First-principles data

According to GGA-PBEsol, adsorbed atomic N on the (111) surface of aluminium (Al) (Fm-3m, No. 225) (unreconstructed, with the B step (close-packed, with a triangular microfacet), on the vicinal (332) surface with terraces 13.1 Å wide, one N per 8.5 Å of step, with N at the step, bonded to 2 Al of the step's foot, 1 Al of the terrace and 1 Al of the step's edge) (remark: converged only to about 0.04 eV) has a change in the work function from the clean surface's of -0.04 eV.